Simulation summary

1. TiSi (space group Pnma), randomly placed interstitial O atoms, 6.2 per 100 lattice sites: PBEsol closest O···O contact 2.45 Å, d_min(O–Si) 1.67 Å, d_min(O–Ti) 1.95 Å, closest Si···Si contact 2.24 Å, d_min(Si–Ti) 2.46 Å, closest Ti···Ti contact 3.04 Å
2. RuSi (space group Pm-3m), randomly placed interstitial O atoms, 2.8 per 100 lattice sites: PBEsol closest O···O contact 3.45 Å, d_min(O–Ru) 2.01 Å, d_min(O–Si) 1.73 Å, closest Ru···Ru contact 2.73 Å, d_min(Ru–Si) 2.31 Å, closest Si···Si contact 2.55 Å
3. TaC (tantalum carbide) (space group Fm-3m, No. 225), oxygen atoms randomly occupying carbon lattice sites, C-site fraction 12%, overall site fraction 5.8/100: PBEsol closest O···O contact 2.63 Å, d_min(O–C) 2.89 Å, d_min(O–Ta) 2.07 Å, closest C···C contact 3.07 Å, d_min(C–Ta) 2.06 Å, closest Ta···Ta contact 2.88 Å
4. WSi2 (tungsten disilicide) (space group I4/mmm, No. 139), random distribution of interstitial oxygen, concentration of 12.2 per 100 host sites: PBEsol closest O···O contact 2.24 Å, d_min(O–W) 2.02 Å, d_min(O–Si) 1.66 Å, closest W···W contact 2.82 Å, d_min(W–Si) 2.37 Å, closest Si···Si contact 2.34 Å
5. Cu65O35 in the amorphous state, melt-quench model: PBEsol (remark: a learned potential made the glass) smallest distance between two oxygen atoms 2.58 Å, minimum O–Cu nearest-neighbour separation 1.79 Å, smallest distance between two copper atoms 2.34 Å
6. IrAl (space group Pm-3m, No. 221), random distribution of interstitial oxygen, concentration of 6.1 per 100 host sites: PBEsol (remark: a cell changed shape, which a film might not allow; not fully relaxed) closest O···O contact 2.39 Å, d_min(O–Al) 1.76 Å, d_min(O–Ir) 2.01 Å, closest Al···Al contact 2.71 Å, d_min(Al–Ir) 2.37 Å, closest Ir···Ir contact 2.70 Å
7. Ru (space group P63/mmc), randomly placed interstitial O atoms, 6.2 per 100 lattice sites: PBEsol closest O···O contact 2.43 Å, d_min(O–Ru) 1.87 Å, closest Ru···Ru contact 2.37 Å
8. NiSi (nickel monosilicide) (space group Pnma, No. 62), random distribution of interstitial oxygen, concentration of 12.0 per 100 host sites: PBEsol (remark: a cell changed shape, which a film might not allow; not fully relaxed) closest O···O contact 2.55 Å, d_min(O–Ni) 1.86 Å, d_min(O–Si) 1.64 Å, closest Ni···Ni contact 2.33 Å, d_min(Ni–Si) 2.14 Å, closest Si···Si contact 2.40 Å